Calculated properties

Crystal & Space group & System & Functional & Remark & Result \\
\hline
CoNbHfSi$_2$ & No. 12 & - & PET-OMat-S (machine-learned potential) & - & E$_{form}$ -0.8 eV per atom \\
Y$_2$CaO$_4$ & No. 63 & vanadium atom occupying an Y lattice site, substitution level 1/8 & PBEsol & doubtful & calculated largest energy gap near the Fermi level 1.965 eV \\